LaCuO3 (space group No. 12); r2SCAN+U; modulus of rigidity (G): 50 GPa; Young's modulus: 133 GPa
ZrTiVCrGe2 (space group No. 11); r²SCAN; modulus of rigidity (G): 83 GPa; Young's modulus: 204 GPa
Cs2S (space group No. 194); r2SCAN+rVV10; modulus of rigidity (G): 4 GPa; Young's modulus: 11 GPa
Cu3FeRh4O9 (space group No. 1); r2SCAN+U; modulus of rigidity (G): 31 GPa; Young's modulus: 86 GPa
Mn4NH3 (space group Pm-3m); r²SCAN; modulus of rigidity (G): 75 GPa; Young's modulus: 183 GPa
ZrSe2S (space group P21/m); r2SCAN+rVV10; modulus of rigidity (G): 23 GPa; Young's modulus: 59 GPa
MnF2 (space group No. 166); r2SCAN+U; modulus of rigidity (G): 30 GPa; Young's modulus: 78 GPa [measured: MnF2 (rutile, P42/mnm): shear modulus = 29.99 GPa (293 K, Hill average of single-crystal constants, pulse ultrasonic)]
Mg2Mn3Si (space group No. 5); r²SCAN; modulus of rigidity (G): 57 GPa; Young's modulus: 132 GPa
Ba3Mo2O7 (space group No. 139); r2SCAN+U; modulus of rigidity (G): 66 GPa; Young's modulus: 169 GPa
Hf12Re3Ir49 (space group No. 139); r²SCAN; modulus of rigidity (G): 195 GPa; Young's modulus: 486 GPa
spinel Dy2MgS4; r²SCAN; modulus of rigidity (G): 27 GPa; Young's modulus: 71 GPa
Cu2FeSc2O6 (space group No. 10); r2SCAN+U; modulus of rigidity (G): 47 GPa; Young's modulus: 128 GPa
Sm6Fe2Ga (space group No. 71); r²SCAN; modulus of rigidity (G): 22 GPa; Young's modulus: 57 GPa
CdTi2Se4 (space group C2/m); r²SCAN; modulus of rigidity (G): 27 GPa; Young's modulus: 71 GPa
Fe3Zn (space group No. 225); r²SCAN; modulus of rigidity (G): 52 GPa; Young's modulus: 142 GPa
Hf6CrMn3Ga2N2 (space group R-3m); r²SCAN; modulus of rigidity (G): 102 GPa; Young's modulus: 247 GPa
Hf3FeCo2N (space group No. 99); r²SCAN; modulus of rigidity (G): 92 GPa; Young's modulus: 234 GPa
BiFeO4 (space group No. 109); r2SCAN+U; modulus of rigidity (G): 75 GPa; Young's modulus: 197 GPa
YFeOs (space group No. 91); r²SCAN; modulus of rigidity (G): 62 GPa; Young's modulus: 164 GPa
LiMoAsS (space group R3m); r2SCAN+rVV10; modulus of rigidity (G): 54 GPa; Young's modulus: 134 GPa
SrSiB2O6 (space group No. 1); r²SCAN; modulus of rigidity (G): 51 GPa; Young's modulus: 127 GPa
CoNi5Al2 (space group Amm2); r²SCAN; modulus of rigidity (G): 83 GPa; Young's modulus: 218 GPa
YWO4 (space group No. 65); r2SCAN+U; modulus of rigidity (G): 82 GPa; Young's modulus: 216 GPa
Ti4VO5 (space group C2/m); r²SCAN; modulus of rigidity (G): 116 GPa; Young's modulus: 291 GPa
Ca2MnAl3 (space group C2); r²SCAN; modulus of rigidity (G): 44 GPa; Young's modulus: 104 GPa
CdFe2Te4 (space group No. 82); r2SCAN+rVV10; modulus of rigidity (G): 12 GPa; Young's modulus: 31 GPa
Fe7B3 (space group No. 186); r²SCAN; modulus of rigidity (G): 95 GPa; Young's modulus: 249 GPa
MnHfN (space group P21/m); r²SCAN; modulus of rigidity (G): 135 GPa; Young's modulus: 316 GPa
MnOs2O6 (space group No. 162); r2SCAN+U; modulus of rigidity (G): 72 GPa; Young's modulus: 181 GPa
KBi2VO6 (space group No. 9); r2SCAN+rVV10; modulus of rigidity (G): 22 GPa; Young's modulus: 59 GPa
Ti2Co3CuGa2 (space group P4/nmm); GGA-PBEsol; modulus of rigidity (G): 81 GPa; Young's modulus: 212 GPa
Cd2PbAs2 (space group No. 164); r2SCAN+rVV10; modulus of rigidity (G): 29 GPa; Young's modulus: 76 GPa